Li2Tl3NpF9 (P-3m1) | r2SCAN meta-GGA | shortest Li–F bond length: 2.06 Å | shortest Np–F bond length: 2.18 Å | shortest Tl–F bond length: 2.58 Å